| Formula | Symmetry | System | Theory | Remark | Result |
|---|---|---|---|---|---|
| InSb | F-43m, No. 216 | shear displacement of 1/2[1-10] across the (110) slip plane | PBEsol on r2SCAN geometries | not checked against measurements | unstable stacking energy, atoms relaxed laterally as well as along the fault normal 718 mJ/m² |
| Y | P6_3/mmc, No. 194 | shear displacement of 1/3[2-1-10] across the (0001) slip plane | LDA on r2SCAN geometries | not checked against measurements | unstable stacking energy, atoms relaxed laterally as well as along the fault normal 150 mJ/m² |
| CdTe | F-43m | slip by 1/6[11-2] on (111), in the glide set, under 3% compressive strain along the plane's normal, counting the work against that constant stress | PBEsol on r2SCAN geometries | not checked against measurements | γ_us (normal relaxation only) 623 mJ/m²; GSFE at full slip (normal relaxation only) 17.2 mJ/m² |
| NiSi2 | Fm-3m, No. 225 | shear displacement of 1/2[1-10] across the (111) slip plane, interplanar spacing at the slip plane 1.52 Å, 2% biaxial compressive strain in the slip plane | PBEsol on r2SCAN geometries | not checked against measurements | γ_us (normal relaxation only) 1039 mJ/m² |
| GaSb | F-43m | slip by 1/2[1-10] on (111), in the shuffle set, under 2% tensile biaxial strain in the plane | HSE06 on r2SCAN geometries | not checked against measurements; the cell has little or no gap | γ_us (normal relaxation only) 1113 mJ/m² |
| SiC | F-43m, No. 216 | shear displacement of 1/2[1-10] across the (111) slip plane, glide-type plane, not shuffle | PBEsol on r2SCAN geometries | not checked against measurements | unstable stacking energy, atoms relaxed laterally as well as along the fault normal 2910 mJ/m² |
| RuGa | Pm-3m, No. 221 | shear displacement of 1/2[1-11] across the (110) slip plane | PBEsol on r2SCAN geometries | not checked against measurements | unstable stacking energy, atoms relaxed laterally as well as along the fault normal 702 mJ/m² |
| C | Fd-3m, No. 227 | shear displacement of 1/2[1-10] across the (111) slip plane, shuffle set, 3% compressive strain normal to the slip plane, including work against the constant normal stress | DFT-r2SCAN | not checked against measurements | γ_us (normal relaxation only) 11221 mJ/m²; fractional slip displacement at the energy maximum, relaxed only along the plane normal 0.5; ideal shear strength (atoms relaxed only normal to the slip plane) 153.93 GPa |
| BN | F-43m, No. 216 | shear displacement of 1/2[1-10] across the (111) slip plane, shuffle set, free-electron concentration of 2×10²⁰ cm⁻³ | PBEsol on r2SCAN geometries | not checked against measurements | unstable stacking energy, atoms relaxed laterally as well as along the fault normal 6490 mJ/m² |
| InAs | F-43m | slip by 1/6[11-2] on (111), in the glide set, under 3% compressive strain along the plane's normal, counting the work against that constant stress | HSE06 on r2SCAN geometries | not checked against measurements; the cell has little or no gap | γ_us (normal relaxation only) 1159 mJ/m²; GSFE at full slip (normal relaxation only) 37.4 mJ/m² |
| CaF2 | Fm-3m, No. 225 | shear displacement of 1/2[110] across the (001) slip plane, slip between atomic layers separated by 1.36 Å | PBEsol on r2SCAN geometries | not checked against measurements | γ_us (normal relaxation only) 1114 mJ/m² |
| BP | F-43m, No. 216 | shear displacement of 1/2[1-10] across the (111) slip plane, glide-type plane, not shuffle | DFT-r2SCAN | not checked against measurements | unstable stacking energy, atoms relaxed laterally as well as along the fault normal 2890 mJ/m²; u_max/u_slip on the γ-line, relaxed both normal to the plane and sideways 0.25 |